Computed values

At the r²SCAN+rVV10 level, the (101) surface of Y<sub>2</sub>GaTe (Cmcm) (Y<sub>2</sub>GaTe-terminated, with Y<sub>2</sub>GaTe beneath) shows a surface energy of 0.95 J/m2.